HfRhCu4 (F-43m) was studied in r2SCAN, where its nearest-neighbour Cu–Cu distance equals 2.39 Å, its nearest-neighbour bond length d(Hf–Cu) equals 2.82 Å and its nearest-neighbour bond length d(Rh–Cu) equals 2.82 Å. K2ZnPb (Cmcm) was studied in r2SCAN, where its nearest-neighbour bond length d(Zn–Pb) equals 2.66 Å and its nearest-neighbour bond length d(K–Pb) equals 3.72 Å. Ag5Br2F3 (C2/m) was studied in r²SCAN shifted to the HSE06 gap, where its index of refraction at 589 nm for light polarized 20° from the c-axis equals 2.17, its n(589 nm) at 54° from the a axis equals 2.24 and its nb(589 nm) equals 2.29. Within r2SCAN, WCo8 (I4/mmm) is found to have an EFG tensor eigenvalue Vzz for W of -8.17 ×10²¹ V/m² and a ηQ(W) of 0.00. Y6GaSe5 (C2/m) was studied in r2SCAN, where its G equals 46.5 GPa, its elastic modulus (E) equals 116 GPa, its Poisson's coefficient ν equals 0.24, its D_calc equals 5.65 g/cm^3, its inverse volume compressibility equals 75.4 GPa and its universal elastic anisotropy index equals 0.98. Within r²SCAN+U, Mn7F18 (P-1) is found to have an elastic constant C11 of 58.5 GPa, an elastic constant C12 of 18.9 GPa, an elastic constant C13 of 14.7 GPa, an elastic constant C22 of 72.6 GPa, an elastic constant C23 of 19.0 GPa and an elastic constant C33 of 34.0 GPa. YInBr4 (C2/m) was studied in r²SCAN+rVV10, where its mean Bader atomic volume of yttrium equals 14.8 Å^3, its mean Bader atomic volume of indium equals 32.1 Å^3 and its mean Bader atomic volume of bromine equals 38.8 Å^3. Within r²SCAN+rVV10, RhGe2Te2Se2 (C2/m) is found to have a bulk modulus B of 46 GPa. Within r2SCAN, Zr3Rh2Sn3 (P-62m) is found to have an EFG tensor eigenvalue Vzz for Zr of 7.72 ×10²¹ V/m², a ηQ(Zr) of 0.25, an abs(CQ) for Zr of 32.8 MHz, a highest zero-field quadrupole resonance frequency of the Zr nuclei of 9.73 MHz, an EFG tensor eigenvalue Vzz for Rh of 4.93 ×10²¹ V/m² and a ηQ(Rh) of 0.00. Mg2Rh3Zn (Cmmm) was studied in r2SCAN, where its volume per atom equals 14.2 Å³ per atom. Within r2SCAN, Sc3Sn (Pmmn) is found to have an electron occupation of the 3d subshell per scandium atom of 1.9, a DOS-weighted average of E − EF over occupied Sc 3d states of -1.16 eV, an electron occupation of the 5s subshell per tin atom of 1.4, a DOS-weighted average of E − EF over occupied Sn 5s states of -7.89 eV, an electron occupation of the 5p subshell per tin atom of 3.4 and a DOS-weighted average of E − EF over occupied Sn 5p states of -2.66 eV. Within r2SCAN, Y5Zr4Co4 (I4/m) is found to have a magnetisation μ0M of 0.13 T and a spin polarization P at the Fermi energy of 20 %.